DFT results

DFT (PBEsol) predicts that TaNb3Fe12 (Im-3m) has a density ρ of 9.868 g/cm3, a ⟨dNN⟩ of 2.560 Å, a unit-cell parameter a of 7.245 Å, a mean bond length at the Nb site for 12-fold coordination of 2.561 Å and a mean bond length at the Ta site for 12-fold coordination of 2.563 Å. r2SCAN meta-GGA predicts that Cu₈GaSiGe (Imm2, orthorhombic) has a density ρ of 8.144 g/cm3, a ⟨dNN⟩ of 2.439 Å, a unit-cell parameter a of 3.868 Å, a lattice constant b of 6.248 Å, a c of 11.45 Å and a mean bond length at the Ge site for 10-fold coordination of 2.525 Å. DFT (PBEsol) gives Th2PAsO (P2/m) a density ρ of 8.622 g/cm3, a ⟨dNN⟩ of 2.581 Å, a unit-cell parameter a of 6.993 Å, a lattice constant b of 4.223 Å, a c of 7.650 Å and a lattice angle β of the conventional cell of 92.45 deg. HSE06 hybrid DFT gives BaSrSn₄O₆ (Amm2, orthorhombic) a density ρ of 5.548 g/cm3, a ⟨dNN⟩ of 2.161 Å, a unit-cell parameter a of 7.972 Å, a lattice constant b of 6.169 Å, a c of 9.687 Å and a mean bond length at the Ba site for 5-fold coordination of 2.765 Å. r2SCAN+D3(BJ) gives Al₂PbBr₆ (R3, rhombohedral) a density ρ of 4.092 g/cm3, a ⟨dNN⟩ of 2.444 Å, a unit-cell parameter a of 6.814 Å, a c of 22.42 Å and a mean bond length at the Al site for 4-fold coordination of 2.396 Å. r2SCAN meta-GGA predicts that TiPt4Au4 (Cm) has a density ρ of 18.42 g/cm3, a ⟨dNN⟩ of 2.736 Å, a unit-cell parameter a of 12.15 Å, a lattice constant b of 3.941 Å, a c of 8.577 Å and a lattice angle β of the conventional cell of 134.8 deg. r2SCAN meta-GGA predicts that Zr₆AlGaSe₂ (Amm2, orthorhombic) has a density ρ of 6.241 g/cm3, a ⟨dNN⟩ of 2.656 Å, a unit-cell parameter a of 9.518 Å, a lattice constant b of 3.504 Å, a c of 12.79 Å and a mean bond length at the Al site for 10-fold coordination of 3.044 Å. r2SCAN meta-GGA predicts that Sc₃Au₂Al₄ (C2/m, monoclinic) has a density ρ of 6.372 g/cm3, a ⟨dNN⟩ of 2.688 Å, a unit-cell parameter a of 10.07 Å, a lattice constant b of 4.450 Å, a c of 8.309 Å and a lattice angle β of the conventional cell of 116.9 deg. HSE06 hybrid DFT gives InGaAl4P6 (P1) a density ρ of 3.121 g/cm3, a ⟨dNN⟩ of 2.375 Å, a unit-cell parameter a of 6.779 Å, a lattice constant b of 6.778 Å, a c of 6.782 Å and a mean bond length at the In site for 4-fold coordination of 2.523 Å. r2SCAN meta-GGA predicts that Sn4PbHgSe6 (C2/m) has a density ρ of 6.951 g/cm3, a ⟨dNN⟩ of 2.968 Å, a unit-cell parameter a of 7.322 Å, a lattice constant b of 12.76 Å, a c of 7.345 Å and a lattice angle β of the conventional cell of 109.3 deg. r2SCAN meta-GGA gives Pd₇AuAl₈ (Cm, monoclinic) a density ρ of 7.746 g/cm3, a ⟨dNN⟩ of 2.533 Å, a unit-cell parameter a of 12.02 Å, a lattice constant b of 6.255 Å, a c of 8.919 Å and a lattice angle β of the conventional cell of 132.2 deg. r2SCAN meta-GGA gives Ca₆Sc₂N₂Bi₃Sb (C2, monoclinic) a density ρ of 5.257 g/cm3, a ⟨dNN⟩ of 2.634 Å, a unit-cell parameter a of 6.578 Å, a lattice constant b of 16.18 Å, a c of 6.579 Å and a lattice angle β of the conventional cell of 92.72 deg. r2SCAN meta-GGA gives In₃Te₂SeS (P-1, triclinic) a density ρ of 6.093 g/cm3, a ⟨dNN⟩ of 2.780 Å, a unit-cell parameter a of 7.014 Å, a lattice constant b of 8.157 Å, a c of 8.217 Å and a mean bond length at the S site for 5-fold coordination of 2.815 Å. r2SCAN meta-GGA predicts that ZnHg₃V₄O₁₄ (C2, monoclinic) has a density ρ of 5.871 g/cm3, a ⟨dNN⟩ of 1.794 Å, a unit-cell parameter a of 10.64 Å, a lattice constant b of 8.997 Å, a c of 7.193 Å and a lattice angle β of the conventional cell of 115.9 deg. r2SCAN meta-GGA predicts that Hf₂NiSi₂ (P4/mbm, tetragonal) has a density ρ of 10.10 g/cm3, a ⟨dNN⟩ of 2.480 Å, a unit-cell parameter a of 6.179 Å, a c of 4.065 Å and a mean bond length at the Hf site for 15-fold coordination of 2.976 Å. r2SCAN meta-GGA predicts that KNaLa2Sn4O12 (I4/mmm) has a density ρ of 6.271 g/cm3, a ⟨dNN⟩ of 2.179 Å, a unit-cell parameter a of 5.714 Å, a c of 16.33 Å, a mean bond length at the K site for 12-fold coordination of 2.989 Å and a mean bond length at the Na site for 12-fold coordination of 2.983 Å. r2SCAN meta-GGA gives Mg4Cd4S4TeSe3 (I4/mmm) a density ρ of 5.056 g/cm3, a ⟨dNN⟩ of 2.748 Å, a unit-cell parameter a of 7.852 Å, a c of 11.08 Å, a mean bond length at the Se site for 6-fold coordination of 2.755 Å and a mean bond length at the Te site for 6-fold coordination of 2.832 Å. r2SCAN meta-GGA gives Ga3Al2As2P3 (F222) a density ρ of 3.946 g/cm3, a ⟨dNN⟩ of 2.389 Å and a mean bond length at the As site for 4-fold coordination of 2.434 Å. DFT (PBEsol) predicts that Cd₄HgTeSSe₃ (Pm, monoclinic) has a density ρ of 6.043 g/cm3, a ⟨dNN⟩ of 2.611 Å, a c of 17.84 Å, a lattice angle β of the conventional cell of 97.97 deg, a mean bond length at the S site for 4-fold coordination of 2.549 Å and a mean bond length at the Te site for 4-fold coordination of 2.783 Å. r2SCAN meta-GGA predicts that NiPd₃Al₄Pb₄ (P-43m, cubic) has a density ρ of 8.873 g/cm3, a ⟨dNN⟩ of 2.663 Å, a unit-cell parameter a of 6.266 Å, a mean bond length at the Ni site for 8-fold coordination of 2.659 Å and a mean bond length at the Pd site for 8-fold coordination of 2.732 Å. r2SCAN meta-GGA predicts that Sn₃PbO₈ (Pm, monoclinic) has a density ρ of 7.900 g/cm3, a ⟨dNN⟩ of 2.116 Å, a unit-cell parameter a of 5.443 Å, a lattice constant b of 3.376 Å, a c of 7.909 Å and a lattice angle β of the conventional cell of 90.02 deg. r2SCAN meta-GGA gives Sr₃AlGaAs₄ (Cm, monoclinic) a density ρ of 4.450 g/cm3, a ⟨dNN⟩ of 2.642 Å, a unit-cell parameter a of 14.27 Å, a lattice constant b of 4.234 Å, a c of 10.17 Å and a lattice angle β of the conventional cell of 126.8 deg. r2SCAN meta-GGA gives HfTiMo₂N₂ (Imma, orthorhombic) a density ρ of 9.866 g/cm3, a ⟨dNN⟩ of 2.150 Å, a unit-cell parameter a of 4.424 Å, a lattice constant b of 4.426 Å, a c of 15.34 Å and a mean bond length at the Hf site for 5-fold coordination of 2.213 Å. HSE06 hybrid DFT predicts that BaSrNiH₄ (Cmcm, orthorhombic) has a density ρ of 4.315 g/cm3, a ⟨dNN⟩ of 2.065 Å, a unit-cell parameter a of 5.538 Å, a lattice constant b of 14.46 Å, a c of 5.527 Å and a mean bond length at the Sr site for 8-fold coordination of 2.624 Å. r2SCAN meta-GGA gives Nb2O5 (Pbam) a density ρ of 3.678 g/cm3, a ⟨dNN⟩ of 1.848 Å, a unit-cell parameter a of 5.564 Å, a lattice constant b of 12.18 Å, a c of 3.544 Å and a mean bond length at the Nb site for 5-fold coordination of 1.928 Å. When Nb2O5 (phase not stated) is measured, the density is 4.5 g/cm³. r2SCAN meta-GGA predicts that FeCd₆ (Cmcm, orthorhombic) has a density ρ of 8.465 g/cm3, a ⟨dNN⟩ of 2.778 Å, a unit-cell parameter a of 8.379 Å, a lattice constant b of 7.366 Å, a c of 9.285 Å and a mean bond length at the Cd site for 11-fold coordination of 3.082 Å. DFT (PBEsol) gives ScGe₂TaO₈ (I-4m2, tetragonal) a density ρ of 6.177 g/cm3, a ⟨dNN⟩ of 1.803 Å, a unit-cell parameter a of 6.575 Å and a c of 6.208 Å. DFT (PBEsol) predicts that Ca2AlGa7 (C222) has a density ρ of 5.047 g/cm3, a ⟨dNN⟩ of 2.660 Å, a unit-cell parameter a of 6.053 Å, a lattice constant b of 10.69 Å, a c of 6.053 Å and a mean bond length at the Al site for 4-fold coordination of 2.582 Å. HSE06 hybrid DFT predicts that α-RbN₃ has a density ρ of 2.739 g/cm3, a ⟨dNN⟩ of 1.666 Å, a unit-cell parameter a of 6.374 Å, a c of 7.609 Å and a mean bond length at the Rb site for 8-fold coordination of 3.140 Å. As measured, RbN3 (I4/mcm) has a density of 2.787 g/cm³ (tetragonal F5_2) and a = 6.36 Å (tetragonal). r2SCAN meta-GGA predicts that Mg₂Sc₄SnSi₃ (Amm2, orthorhombic) has a density ρ of 3.617 g/cm3, a ⟨dNN⟩ of 2.646 Å, a unit-cell parameter a of 3.989 Å, a lattice constant b of 9.901 Å, a c of 10.03 Å and a mean bond length at the Sn site for 9-fold coordination of 2.899 Å. r2SCAN meta-GGA gives NbIr (Pnma, orthorhombic) a density ρ of 14.63 g/cm3, a ⟨dNN⟩ of 2.673 Å, a unit-cell parameter a of 5.191 Å, a lattice constant b of 4.487 Å, a c of 5.558 Å and a mean bond length at the Ir site for 11-fold coordination of 2.801 Å. When NbIr (L1_0, P4/mmm) is measured, the density is 15.2 g/cm³. r2SCAN meta-GGA gives CaPd₂GeP (Fmm2, orthorhombic) a density ρ of 6.689 g/cm3, a ⟨dNN⟩ of 2.558 Å and a mean bond length at the Pd site for 4-fold coordination of 2.487 Å.